Simulation summary

According to r²SCAN+rVV10, Tl5LaCl8 (space group I-4) has a formation energy per atom of -1.69 eV atom⁻¹.
At the r2SCAN level, Sc3Mg2Ru (space group Cmmm) shows a number of 3d electrons per scandium atom in filled states of 2.0, an occupied Sc 3d band centre relative to E<sub>F</sub> of -1.46 eV, a number of 4d electrons per ruthenium atom in filled states of 7.6 and an occupied Ru 4d band centre relative to E<sub>F</sub> of -2.16 eV.